{"formula": "elementary step CH3CH* + * → CH2CH* + H* on Mo(111)", "xc": "optB88-vdW//rev-vdW-DF2", "remark": "not checked against measurements", "reaction energy (each species adsorbed separately) [eV]": -0.39}
{"formula": "reaction CH4* → CH3* + H* on Al/Ni-terminated NiAl(110) precovered with 8.5 CH3 per nm²", "case": "periodic surface cell of 0.94 square nanometres", "xc": "r2SCAN+rVV10//rev-vdW-DF2", "remark": "not checked against measurements", "reaction energy (each species adsorbed separately) [eV]": 1.49}
{"formula": "the reaction Ti(N(CH3)2)3Cp(NH)* → Ti(N(CH3)2)2Cp(NH)* + N(CH3)2* on N/Ti-terminated TiN(100)", "xc": "optB88-vdW//rev-vdW-DF2", "remark": "this method puts whole depositions too far uphill", "reaction energy (each species adsorbed separately) [eV]": -1.35}
{"formula": "bare Ru(0001) surface", "case": "reaction C6H13S* + H2 → HexSH + H* at a full inhibitor layer of hexanethiol (bound by HexSH → C6H13S* + ½ H2; 5.7 per nm²), 1.57 nm² periodic slab model", "xc": "rev-vdW-DF2//r2SCAN+rVV10", "remark": "r2SCAN+rVV10 missed its lab check on layers' densities and losses", "reaction energy (from the separated reactants to the adsorbed products) [eV]": 0.85, "reaction energy (from the separated reactants to the separated products) [eV]": 2.04, "reaction energy (from the separated reactants to the separated products, with the surface annealed) [eV]": 1.91, "desorption energy of the gaseous product [eV]": 1.19}
{"formula": "the reaction Pt(CH2CHCH2)* + H* → Pt* + CH3CHCH2* on Si-terminated PtSi(011) (axes b < a < c)", "xc": "r2SCAN+rVV10//rev-vdW-DF2", "remark": "this method puts whole depositions too far uphill", "reaction energy (each species adsorbed separately) [eV]": 0.50}
{"formula": "pristine amorphous Al2O3", "case": "reaction Hf(NEtMe)4 → Hf(NEtMe)3* + NEtMe* (Hf(NEtMe)4 = tetrakis(ethylmethylamido)hafnium), 1.11 nm² periodic slab model", "xc": "ωB97M-V//r2SCAN+rVV10", "remark": "not checked against measurements; one patch of a glass that a learned potential made", "reaction energy (from the separated reactants to the adsorbed products) [eV]": -3.57}
{"formula": "SiFI* → SiI* + F* on the Si/Ti-terminated C54-TiSi2(131) surface (lattice parameters a < b < c)", "xc": "RPBE//rev-vdW-DF2", "remark": "not checked against measurements; the surface itself rearranges", "reaction energy (each species adsorbed separately) [eV]": 0.10}
{"formula": "elementary step CHOH* + * → COH* + H* on Ir(111)", "xc": "optB88-vdW//rev-vdW-DF2", "remark": "not checked against measurements", "reaction energy (each species adsorbed separately) [eV]": -0.56}
{"formula": "a-SiO2 (4.1 OH/nm²)", "case": "reaction O-H* + Ru(dmpd)2 → O-Ru(dmpd)* + Hdmpd (Ru(dmpd)2 = bis(2,4-dimethylpentadienyl)ruthenium) at a full inhibitor layer of acetic acid (bound by AcOH + OH* → C2H3O2* + H2O; 3.4 per nm²), less one molecule per cell,, 1.45 nm² periodic slab model", "xc": "r2SCAN+rVV10", "remark": "not checked against measurements; one patch of a glass that a learned potential made; the separated products may be too high; the slab has a lower form", "reaction energy (from the separated reactants to the separated products) [eV]": 0.67}
{"formula": "the reaction CH3NH* → CH3N* + H* on Al-terminated γ-TiAl(110)", "xc": "rev-vdW-DF2", "remark": "not checked against measurements", "reaction energy (each species adsorbed separately) [eV]": -0.60}
{"formula": "reaction SiBr* → Br* + Si* on Mo/Si-terminated tetragonal MoSi2(110)", "xc": "rev-vdW-DF2", "remark": "not checked against measurements", "reaction energy (each species adsorbed separately) [eV]": -0.43}
{"formula": "Si(100)-(2×1), with one F on each dimer atom", "case": "etch step (*Ge)SiF3 + HF(g) → *GeH + SiF4(g) (HF breaking the last Si-Ge back bond; once the site has reacted with 2 F2; Ge in place of two of the site's Si neighbours), 1.18 nm² cell", "xc": "HSE06-D3(BJ)//r2SCAN+rVV10", "remark": "not checked against measurements; other bonds change too", "reaction energy (from the separated reactants to the separated products) [eV]": -1.15, "reaction energy (from the separated reactants to the adsorbed products, before desorption) [eV]": -1.52, "desorption energy of the gaseous product [eV]": 0.36}
{"formula": "elementary step CH2NH2* → CH2NH* + H* on the Ni-terminated (100) surface of δ-Ni2Si (axes b < a < c)", "xc": "r2SCAN+rVV10//rev-vdW-DF2", "remark": "not checked against measurements", "reaction energy (each species adsorbed separately) [eV]": 0.12}
{"formula": "a-Ta2O5 (4.7 OH/nm²)", "case": "reaction O-H* + Ru(PhEt)(Et-chd) → O-Ru(PhEt)(Et-chd·H)* (Ru(PhEt)(Et-chd) = (1-ethyl-1,4-cyclohexadiene)(ethylbenzene)ruthenium), 1.27 nm² periodic slab model", "xc": "ωB97M-V//r2SCAN+rVV10", "remark": "not checked against measurements; a structure isn't fully relaxed; one patch of a glass that a learned potential made; the path runs on past a lower product; the slab has a lower form", "reaction energy (from the separated reactants to the adsorbed products) [eV]": -1.18}
{"formula": "clean Si(001)-2×1, strained by +3.0% in its plane", "case": "reaction Al (adatom) + Si (top layer) → Al (top layer) + Si (adatom) (an adatom's exchange into the top layer), 2.51 nm² cell", "xc": "rev-vdW-DF2//r2SCAN+rVV10", "remark": "not checked against measurements; a bare dimer is flat rather than buckled in some state; its electronic state is in doubt; on this stretched face a flat dimer may be lower", "reaction energy [eV]": 0.49}
{"formula": "a-Si3N4 with an areal density of 4.3 per nm² for NH2 and 4.3 per nm² for NH", "case": "reaction NH2* + APTES → C9H22NO3Si* + NH3 (APTES = (3-aminopropyl)triethoxysilane), 1.16 nm² periodic slab model", "xc": "optB88-vdW//r2SCAN+rVV10", "remark": "not checked against measurements; its edge-sharing tetrahedra may be unusually reactive; one patch of a glass that a learned potential made; the slab has a lower form", "reaction energy (from the separated reactants to the adsorbed products) [eV]": -1.51, "reaction energy (from the separated reactants to the separated products) [eV]": -1.00, "desorption energy of the gaseous product [eV]": 0.52}
{"formula": "reaction TiCp2* → Ti(Cp)* + (Cp)* on Al-terminated Al3Ti(110)", "xc": "r2SCAN+rVV10//rev-vdW-DF2", "remark": "this method puts whole depositions too far uphill; a bond is so stretched that an adsorbate may be little more than its pieces", "reaction energy (each species adsorbed separately) [eV]": -0.60}
{"formula": "bare W(110) surface", "case": "reaction [S]* + Ru(tmm)(CO)3 → [S]Ru(tmm)(CO)2* + CO (Ru(tmm)(CO)3 = tricarbonyl(trimethylenemethane)ruthenium) at a full inhibitor layer of butanethiol (bound by BuSH → C4H9* + S* + ½ H2; 2.7 per nm²), 1.48 nm² periodic slab model", "xc": "optB88-vdW//r2SCAN+rVV10", "remark": "not checked against measurements", "reaction energy (from the separated reactants to the adsorbed products) [eV]": -0.19, "reaction energy (from the separated reactants to the separated products) [eV]": 0.54}
{"formula": "decomposition of surface-bound W(CH3)3 to surface-bound W(CH3)2 and CH3 on silicon-terminated tetragonal WSi2(112)", "xc": "r2SCAN+rVV10//rev-vdW-DF2", "remark": "this method puts whole depositions too far uphill", "reaction energy (each species adsorbed separately) [eV]": -2.32}
{"formula": "a-HfO2 (6.7 OH/nm²)", "case": "reaction O-H* + benzaldehyde → O-(benzaldehyde·H)*, 1.19 nm² periodic slab model", "xc": "rev-vdW-DF2//r2SCAN+rVV10", "remark": "not checked against measurements; one patch of a glass that a learned potential made", "reaction energy (from the separated reactants to the adsorbed products) [eV]": -0.60}
{"formula": "the reaction Ta(CH3O)2* + H* → Ta(CH3O)* + CH3OH* on Si-terminated TaSi2(10-12)", "xc": "RPBE//rev-vdW-DF2", "remark": "this method puts whole depositions too far uphill", "reaction energy (each species adsorbed separately) [eV]": 0.76}
{"formula": "reaction of AlCl* with H* forming Al* and HCl* on Al/Sc-terminated Al3Sc(111)", "xc": "RPBE//rev-vdW-DF2", "remark": "this method puts whole depositions too far uphill", "reaction energy (each species adsorbed separately) [eV]": 1.85}
{"formula": "CNC(CH2)NC* dissociation into CH2CNC* and CN* on the Co/Si-terminated CoSi(100) surface", "xc": "rev-vdW-DF2", "remark": "not checked against measurements", "reaction energy (each species adsorbed separately) [eV]": -0.13}
{"formula": "a-Si2N2O with mixed termination (1.7 NH2 + 3.4 OH + 3.4 NH per nm²)", "case": "reaction O-H* + HfCp(NMe2)3 → O-Hf(NMe2)3* + CpH (HfCp(NMe2)3 = (cyclopentadienyl)tris(dimethylamido)hafnium), 1.18 nm² periodic slab model", "xc": "HSE06-D3(BJ)//r2SCAN+rVV10", "remark": "not checked against measurements; its edge-sharing tetrahedra may be unusually reactive; one patch of a glass that a learned potential made; the gaseous product is hardly bound there; the slab has a lower form", "reaction energy (from the separated reactants to the adsorbed products) [eV]": -0.54}
{"formula": "the reaction Rh(C2H5)F3* → RhF3* + C2H5* on Al/Rh-terminated RhAl(110)", "xc": "RPBE//rev-vdW-DF2", "remark": "this method puts whole depositions too far uphill", "reaction energy (each species adsorbed separately) [eV]": 0.97}
{"formula": "H-terminated Si0.5Ge0.5(001)-(2×1) apart from the reaction site, pseudomorphically strained to Si (−2.0%)", "case": "reaction Cl* + H* → HCl(g) (recombinative desorption) at the two atoms of one dimer (Si-Cl and Ge-H), 2.36 nm² simulation cell", "xc": "HSE06-D3(BJ)//r2SCAN+rVV10 with a ωB97M-V cluster correction", "remark": "not checked against measurements; one random arrangement of the alloy", "reaction energy (to the separated products) [eV]": 2.68}
{"formula": "the reaction SiF2I* → SiF2* + I* on Si-terminated Mo3Si(110)", "xc": "optB88-vdW//rev-vdW-DF2", "remark": "not checked against measurements", "reaction energy (each species adsorbed separately) [eV]": 0.22}
{"formula": "elementary step CH3CH(CH3)NC(CH3)NC(CH2)CH3* + * → CH3CH(CH3)NC(CH3)NC(CH2)CH2* + H* on Cu(111)", "xc": "r2SCAN+rVV10//rev-vdW-DF2", "remark": "not checked against measurements", "reaction energy (each species adsorbed separately) [eV]": 0.13}
{"formula": "CHCCCH* → 2 CHC* on the Si-terminated IrSi(011) surface (b < a < c)", "xc": "r2SCAN+rVV10//rev-vdW-DF2", "remark": "not checked against measurements", "reaction energy (each species adsorbed separately) [eV]": 0.32}
{"formula": "elementary step CH3C(O)CHC(CH2)O* + * → CH2C(O)CHC(CH2)O* + H* on Co(0001)", "xc": "r2SCAN+rVV10//rev-vdW-DF2", "remark": "not checked against measurements", "reaction energy (each species adsorbed separately) [eV]": -0.29}
{"formula": "the reaction CH3CC* → CH2CC* + H* on Ni(111)", "xc": "rev-vdW-DF2", "remark": "not checked against measurements", "reaction energy (each species adsorbed separately) [eV]": 0.19}
{"formula": "the reaction C2H6* → C2H5* + H* on Al-terminated RuAl(100)", "xc": "rev-vdW-DF2", "remark": "not checked against measurements", "reaction energy (each species adsorbed separately) [eV]": 0.05}